Simulation summary

When orthorhombic AlAs₂Ga₄Sb₃ (Imm2, no. 44) is calculated with GW (G₀W₀@r2SCAN), the calculated smallest direct gap is 1.013 eV.
When Li2CdI4 (P-42m) is calculated with PBEsol, the volume is 35.4 Å³ per atom.
We ran PET-OMat-S (machine-learned potential) on Ir4Ni (I4/m) and found that its elastic constant C44 is 192.6 GPa, its Poisson's ratio (Hill average) is 0.273, its longitudinal speed of sound in a polycrystal is 5.114 km/s, its transverse speed of sound in a polycrystal is 2.859 km/s and its elastic Debye temperature is 394.5 K.
We ran r²SCAN on hexagonal AsFTe (P6₃mc, no. 186) and found that its hole mass (harmonic mean over directions) is 0.710 m_e.
When tetragonal intermetallic Ag₂CuRu (I-4m2, no. 119) is calculated with HSE06 (remark: doubtful: it includes the strain energy of another functional's geometry), the formation energy is 0.47 eV per atom.
We ran PBEsol on monoclinic Ag₂In₂SSeTe₂ (C2, no. 5) and found that its shear modulus (Hill average) is 14.04 GPa, its Young's modulus (Hill average) is 38.29 GPa, its highest zone-centre vibration of the computed cell is 279.4 cm⁻¹, its energy of mixing from AgInSeTe and AgInSTe in the I212121 structure is -0.793 meV/atom, its Poisson's ratio (Hill average) is 0.363 and its longitudinal speed of sound in a polycrystal is 3.356 km/s.
When monoclinic intermetallic CoNi₃Al₂ (P2/m, no. 10) is calculated with HISS (remark: doubtful: it relaxed to a cell whose proportions differ from the given one's by over 8%), the net magnetic moment is 0.61 μB per atom.
We ran r²SCAN on cubic intermetallic Ti₃Sn (Pm-3n, no. 223) and found that its density of states within about 0.2 eV of the Fermi level is 1.589 states/eV per atom.